Ga2AlN3 in Cm, C substituting for N (site 3 of 6), 1 in 18
functional: DFT (PBE)
lattice parameter a: 11.78 angstrom
lattice constant b: 3.186 angstrom
unit cell dimension c: 7.603 angstrom
mean distance between the dopant and its 4 nearest neighbours: 1.970 angstrom
volumetric strain based on volume per atom: 0.773 %

Al6As2PSb3 in P31m
functional: DFT (PBEsol)
lattice parameter a: 7.176 angstrom
unit cell dimension c: 6.839 angstrom

SiSn in R-3m, Sb substituting for Si, 1 in 14
functional: DFT (PBEsol)
lattice parameter a: 4.242 angstrom
unit cell dimension c: 21.07 angstrom
mean distance between the dopant and its 4 nearest neighbours: 2.806 angstrom
volumetric strain based on volume per atom: 2.438 %

BaSrHf2O6 in I-42m
functional: DFT (PBEsol)
lattice parameter a: 5.790 angstrom
unit cell dimension c: 8.296 angstrom
density: 8.095 g/cm^3
nearest-neighbor distance averaged over all atoms: 2.199 angstrom
Hf–neighbour distance averaged over the 6 closest atoms: 2.073 angstrom

CuGaSTe in R3m
functional: DFT (PBEsol)
lattice parameter a: 3.975 angstrom
unit cell dimension c: 19.65 angstrom

LaH2F in P6/mmm
functional: DFT (PBEsol)
lattice parameter a: 4.143 angstrom
unit cell dimension c: 4.614 angstrom

CdZn2Te3 in P3m1
functional: DFT-LDA
lattice parameter a: 4.336 angstrom
unit cell dimension c: 10.70 angstrom
density: 5.968 g/cm^3
nearest-neighbor distance averaged over all atoms: 2.628 angstrom
minimum distance between any two atoms: 2.597 angstrom

FePtNi6 in Fm-3m, substitutional cobalt on the iron site, 1 of 4 replaced
functional: DFT (PBEsol)
lattice parameter a: 7.099 angstrom
mean distance between the dopant and its 12 nearest neighbours: 2.504 angstrom
volumetric strain based on volume per atom: -0.208 %

Mg2Cu3Zn in R-3m
functional: DFT (PBE)
lattice parameter a: 5.064 angstrom
unit cell dimension c: 12.17 angstrom

YIn3N4 in Pmmm, substitutional lead on the indium site (site 1 of 2), 16.7% Pb substitution
functional: DFT (PBEsol)
lattice parameter a: 3.379 angstrom
lattice constant b: 4.787 angstrom
unit cell dimension c: 6.676 angstrom
mean distance between the dopant and its 6 nearest neighbours: 2.430 angstrom
volumetric strain based on volume per atom: 3.607 %

SiSe2 in C2/c, substitutional bromine on the selenium site, 1 of 24 replaced
functional: PBE+D3(BJ)
lattice parameter a: 11.21 angstrom
lattice constant b: 5.783 angstrom
unit cell dimension c: 5.839 angstrom
mean distance between the dopant and its 2 nearest neighbours: 2.490 angstrom
volumetric strain based on volume per atom: -0.437 %

ordered Hf0.4Ti0.6N in I4/mmm
functional: r2SCAN meta-GGA
lattice parameter a: 3.096 angstrom
unit cell dimension c: 21.83 angstrom